Au2Zr (space group I4/mmm, no. 139), constrained to the NbAu2 lattice
functional: OFR2
density of states within about 0.2 eV of the Fermi level: 0.729 states/eV per atom
mean Fermi velocity: 6.223 10⁵ m/s

Sn2HfBa3O9 (space group P-3m1, no. 164)
functional: PET-MAD-S 1.6 (machine-learned potential)
lowest optical phonon at the zone centre (negative if imaginary): 101.0 cm⁻¹
mean lattice thermal conductivity at 300 K: 8.284 W/(m K)
lattice thermal conductivity across the c axis at 300 K: 8.278 W/(m K)
lattice thermal conductivity along the c axis at 300 K: 8.297 W/(m K)
mean lattice thermal conductivity at 300 K with a single isotope of each element: 8.346 W/(m K)

RhPt2Mg3 (space group P4/mmm)
functional: HSE06
formation energy: -0.88 eV per atom

Cd4S3Te (space group R3m, no. 160)
functional: r²SCAN
formation energy: -0.72 eV per atom